Within r²SCAN+rVV10, the reaction Ge (adatom) + Si (top layer) → Ge (top layer) + Si (adatom) (an adatom's exchange into the top layer) on adsorbate-free Si0.5Ge0.5(001)-(2×1) with its in-plane lattice constrained to that of Si (−2.0%) (in-plane supercell area 2.36 nm²) (remark: not checked against measurements; one random arrangement of the alloy) is found to have an activation energy of 1.17 eV and a reverse reaction barrier of 0.88 eV.

Within r²SCAN-D4//PBE0-D3(BJ), the gas-phase reaction SiH2(NHtBu)2 → SiH2(NH2)(NHtBu) + Me2C=CH2 (remark: not checked against measurements) is found to have a ΔH‡_298K for a single step of 289.2 kJ mol⁻¹.

Within ωB97M-V/SMD//B3LYP-D4, the first intermediate in the aqueous cleavage of the Si-H bond of SiH2F-H by water (3 further explicit waters, in pure water, associative path; at this point: adduct) is found to have a Wiberg bond order between the central Si and the leaving H of 0.92, a central Si atomic charge (IAO) of 1.07 e, an IAO partial charge of the leaving hydrogen atom of -0.19 e and a Wiberg bond index (WBI) for the new Si-O bond of 0.19.

A Mo atom (in C5MoO5; bonded to 5 C and O, and to 2 Al of the surface) of reacted Mo(CO)6 (split into C5MoO5 (on Al and Ru) and CO (on Al and Ru)) on bare RuAl(110) surface (adsorbate coverage of 1.00 per nm²) was studied in RPBE ΔSCF on r²SCAN+rVV10 geometries (remark: its lab check passed, but had no case like this; its calibration, in a metal, may not carry over; other products may be lower; less sure for a transition metal in a compound), where its binding energy E_b of the molybdenum 3d5/2 level with respect to the Fermi energy after calibration to one experimental line equals 227.51 eV.

Within HSE06, O-vacancy defect in an a-Ga-Zn-O film composition of Ga:Zn = 2:1 (atomic) (E_F at CBM, ½O2 as reference state, 168-atom structure no. 7) (remark: a learned potential made the glass; not checked against measurements) is found to have a formation energy at the most stable site in charge state 0 of 2.92 eV.

Si-substituted Pca2₁ HfO2, 6.25% of cation sites (zero pressure, one Hf30Si2O64 SQS) was studied in r²SCAN+rVV10, where its mean Si charge state from Bader partitioning, positive for electron loss equals 3.30 e, its mean Hf charge state from Bader partitioning, positive for electron loss equals 2.73 e and its mean O charge state from Bader partitioning, positive for electron loss equals -1.38 e.

The mean line of the regular Si atoms inside the amorphous SiO2 on the channel's lower face in a stack of HfO2/SiO2 on Si(001) was studied in PBEsol ΔSCF on HSE06 geometries (remark: one small model of the interface; includes this model's interface dipole), where its BE(Si 2p) from the valence-band edge E_V of Si after calibration against a single measured line equals 103.20 eV.

an isolated slab with 6 metal-atom layers built from bulk P21/c HfO2 in the (-111) orientation (bare, doped with 1 Al for Hf and 1 F for O per 44 Å² cell, dopants in the outermost cation layer) was studied in PBEsol on r²SCAN+rVV10 geometries (remark: not checked against measurements), where its solution energy (taking up corundum and HF and giving off monoclinic HfO2 and H2O) equals -0.475 eV per Al and its doping-induced change in the vacuum level difference (dopant-side surface minus opposite surface) equals -0.07 eV.